Simulation summary

Formula, Case, Method, Remark, Result
"H_i near the Si3N4/GaN interface, both polar faces of GaN", "in a-Si3N4, 5.0 Å from interface 1 with the Ga face (0001) of GaN, relaxed with 1 N bond(s) at charge +1 and 1 Si bond(s) at charge -1", DFT-HSE06, one site in one model; a metastable level; this method missed its lab check, defect transition level (0/-1) above EV of GaN 1.41 eV; E_CBM(GaN) − ε(0/-1) 1.80 eV; (0/-1) charge transition level above the VBM of amorphous Si3N4 1.03 eV; conduction band minimum of amorphous Si3N4 minus the (0/-1) charge transition level 3.42 eV
V_Ga near the Al2SiO5/GaN(0001) interface, "depth 1.5 Å in GaN, interface 2 = N-polar (000-1) GaN meeting Al2SiO5, 4 N nearest neighbours", HISS, one site in one model; the defect moves or rebonds away from this site; includes a wider rearrangement of the stack; not converged with the cell's size; the same calculation in HSE06 missed its lab check, defect transition level (+4/+3) above EV of GaN 0.97 eV; defect transition level (+3/+2) above EV of GaN 1.64 eV
V_Ga near the interface of SiO2 on the polar faces of GaN, "Ga-face GaN(0001)/SiO2, interface no. 1, 3.3 Å on the GaN side", HISS, one site in one model; a metastable level in HSE06; the defect moves or rebonds away from this site; a broken-symmetry spin state; the same calculation in HSE06 missed its lab check, defect transition level (+2/+1) above EV of GaN 0.78 eV
C on Ga's site with added H near the interface of Al2O3 on GaN(0001), "Ga-face GaN(0001)/Al2O3, interface no. 1, 3.3 Å on the GaN side", DFT-HSE06, one site in one model; the passivant doesn't stay bonded at the defect; this method missed its lab check, defect transition level (+2/0) above EV of GaN 2.20 eV
gallium vacancy in the vicinity of the interface between a pseudomorphic Al0.25Ga0.75N layer and GaN(0001), "depth 3.6 Å in GaN, interface 1 = Ga-polar (0001) GaN meeting Al0.25Ga0.75N, 4 N nearest neighbours", DFT-r2SCAN, one site in one model; a metastable level in HSE06; the defect moves or rebonds away from this site; the same calculation in HSE06 missed its lab check, defect transition level (+3/+2) above EV of GaN 0.38 eV
a Ga vacancy near the interface of HfO2 on GaN(0001), "3.5 Å into the GaN from interface 1, the Ga face, (0001), of GaN against HfO2, at a site bonded to 4 N", TASK, one site in one model; a metastable level in HSE06; the same calculation in HSE06 missed its lab check, defect transition level (-1/-2) above EV of GaN 0.97 eV